Calculated properties

SrMgZn (P-6m2), (11-20) surface, 7.2 Å film | r2SCAN meta-GGA (remark: doubtful) | electronic density of states near the Fermi level (within about 0.2 eV): 0.763 states/eV per atom
CaPtGa2 (#63) | WC | electronic density of states near the Fermi level (within about 0.2 eV): 0.421 states/eV per atom
Ba2PtAl2 (R-3m) | HLE17 | electronic density of states near the Fermi level (within about 0.2 eV): 1.143 states/eV per atom
Cr2NiB2 (Immm) | DFT-LDA | electronic density of states near the Fermi level (within about 0.2 eV): 0.579 states/eV per atom
Mg2Pt (#140), (101) surface, film thickness 6.3 Å | rMS-RPBEl (remark: doubtful) | electronic density of states near the Fermi level (within about 0.2 eV): 0.407 states/eV per atom
NbAu2 (#191) | HSEsol+SOC | electronic density of states near the Fermi level (within about 0.2 eV): 0.232 states/eV per atom | average electron speed at the Fermi level: 7.729 10⁵ m/s
BaZn2Al (#166), (11-20) surface, film thickness 4.4 Å | r2SCAN+SOC | electronic density of states near the Fermi level (within about 0.2 eV): 0.473 states/eV per atom
Pt2PdCu3 (P4/mmm) | MS-B86bl | electronic density of states near the Fermi level (within about 0.2 eV): 1.027 states/eV per atom
Fe3Pt (#194), (0001) surface, film thickness 19.2 Å | DFT (PBEsol) | electronic density of states near the Fermi level (within about 0.2 eV): 1.202 states/eV per atom | DOS spin polarization near EF: -44.16 % | max. atomic spin moment ms: 2.822 μB
MgMo2Si2 (#127), (100) surface, film thickness 6.6 Å | r2SCAN+SOC | electronic density of states near the Fermi level (within about 0.2 eV): 0.925 states/eV per atom
InBi (Pmmn), (010) surface, 16.9 Å film | DFT (PBEsol) | electronic density of states near the Fermi level (within about 0.2 eV): 0.473 states/eV per atom
MgNbCo2 (P4/mmm) | HSE06 hybrid DFT | electronic density of states near the Fermi level (within about 0.2 eV): 0.330 states/eV per atom | DOS spin polarization near EF: -0.92 % | max. atomic spin moment ms: 1.470 μB